{"compound": "Y12Cu5Al", "space_group": "Immm", "method": "DFT-r2SCAN", "bare Drude plasma energy [eV]": 1.70, "lowest principal unscreened plasma frequency [eV]": 1.54, "lowest bulk plasmon energy [eV]": 12.37, "−Re(ε)/Im(ε) at a wavelength of 633 nm": 0.42, "solar absorptivity of the opaque material [%]": 41, "visible light transmittance of a 10 nm film [%]": 32}
{"compound": "La3Cu3Bi4", "space_group": "I-43d", "method": "r²SCAN+rVV10", "energy separation ΔE to the next valence band [eV]": 0.00}